DFT results

K2 Nb1 O6 Ta1 [P4/mmm] by DFT-LDA => formation energy -3.09 eV/atom
NbTa3O8 [P4/mmm] by GGA-PBEsol (remark: doubtful) => density of states within about 0.4 eV of the Fermi level 0.864 states/eV per atom